Calculated properties

MoO2Cl2* → MoOCl2* + O* on Mo(110) precovered with 7.1 NH/nm², 1.12 nm² cell | harmonic transition-state theory on rev-vdW-DF2 (remark: this method missed its lab check on clean surfaces' barriers; the layer has a lower arrangement that the search missed; the layer rearranges into a higher form than its reference, and a lower one may exist; the search may have missed a lower arrangement of the layer; may be too fast, as any rise to the separated fragments isn't counted) | log10 of the probability of reaction per impinging gas molecule at 300 °C, provided the layer does not block it: 0.0
the reaction CH3CH2OH* → CH2CH2OH* + H* on Ru(0001) precovered with 1.9 (EtCp) per nm², 1.59 nm² cell | harmonic transition-state theory on r2SCAN+rVV10//rev-vdW-DF2 (remark: the same calculation in rev-vdW-DF2 missed its lab check on clean surfaces' barriers; any barrier to entering the layer is left out) | log10 of the probability of reaction per impinging gas molecule at 300 °C, provided the layer does not block it: -3.9